| Crystal | Symmetry | Theory | ΔH_f [eV atom⁻¹] |
|---|---|---|---|
| In3PtNa3O8 | R-3m | r²SCAN | -1.66 |
| Bi2LuO4I | P4/mmm | r²SCAN | -2.06 |